Simulation summary

We ran DFT (r2SCAN) on the Mn5Ge(100) surface [Cmmm, No. 65] (film thickness 5.6 Å) and found that its net magnetic moment is 2.56 μB/atom.

When rock-salt uranium nitride is calculated with DFT-PBEsol, the net magnetic moment is 0.54 μB/atom.